LAK on r²SCAN geometries gives an O atom (neighbours In at 2.12 Å (which has 5 O), In at 2.13 Å (6 O), In at 2.22 Å (4 O), In at 2.52 Å (6 O); 3.56 Å from the defect) at an O vacancy holding one H (charge -1; as H on metal; the missing O was bonded to 3 In; nearest metals In at 1.8 Å, In at 2.2 Å, In at 2.2 Å, In at 2.9 Å and In at 3.6 Å) in amorphous mixed oxide of indium, gallium and zinc in the atomic proportions 10:1:1 (remark: such values missed their lab check; a learned potential made the glass; it may ionize in a larger cell; metals trap two of the electrons, and in HSE06 such forms are almost never as stable as charge +1) a ¹⁷O quadrupole coupling C_Q (eQV_zz/h) of 1.71 MHz and a quadrupole asymmetry parameter η of 0.53. r2SCAN predicts that an O atom (bonded to 1 Ga and 3 Zn; 3.67 Å from the defect) at interstitial H (charge -1; as a hydroxyl; nearest metals Ga at 2.5 Å, Zn at 2.5 Å, Ga at 2.5 Å, Ga at 2.7 Å and Ga at 2.8 Å) in amorphous Ga-Zn-O with Ga:Zn = 2:1 (remark: such values missed their lab check; a learned potential made the glass; metals trap two of the electrons) has a ¹⁷O quadrupole coupling C_Q (eQV_zz/h) of 2.34 MHz and a quadrupole asymmetry parameter η of 0.89. LAK on r²SCAN geometries gives an O atom (of a hydroxyl; neighbours Ga at 1.83 Å (which has 4 O), Zn at 1.98 Å (4 O); H at 1.002 Å; 1.0 Å from the defect) at an O vacancy holding two H (charge +2; as one H on metal and a hydroxyl; the missing O was bonded to 2 Ga and 1 Zn; nearest metals Ga at 1.9 Å, Ga at 1.9 Å, Ga at 2.9 Å, Zn at 3.0 Å and Zn at 3.3 Å) in amorphous Ga-Zn-O with Ga:Zn = 1:2 (remark: such values missed their lab check; a learned potential made the glass) a ¹⁷O quadrupole coupling C_Q (eQV_zz/h) of 5.38 MHz and a quadrupole asymmetry parameter η of 0.65. LAK on r²SCAN geometries predicts that an O atom (bonded to 3 Ga; 2.86 Å from the defect) at an O vacancy holding one H (charge +1; as H on metal; the missing O was bonded to 2 In and 1 Ga; nearest metals Ga at 1.7 Å, In at 2.1 Å, In at 2.3 Å, Ga at 3.4 Å and Ga at 3.5 Å) in amorphous In-Ga oxide (In:Ga = 1:2) (remark: such values missed their lab check; a learned potential made the glass) has a ¹⁷O quadrupole coupling C_Q (eQV_zz/h) of 5.73 MHz.